{"compound": "Hf2CrMn3", "space_group": "R-3m", "system": "-1.5% uniaxial strain along [1-100]", "method": "r²SCAN", "remark": "doubtful", "minimum optical phonon frequency ω_min at the Γ point (imaginary modes negative) [cm^-1]": 139.9}